When triclinic Na₄MoO₅ (space group P-1) is calculated with DFT-r2SCAN, the d_NN(Mo–O) is 1.80 Å and the d_NN(Na–O) is 2.23 Å.
When orthorhombic Nb₃V₂Mo₃ (space group Immm) is calculated with DFT-r2SCAN, the d_NN(V–Mo) is 2.56 Å, the d_NN(Nb–V) is 2.72 Å and the d_NN(Nb–Mo) is 2.77 Å.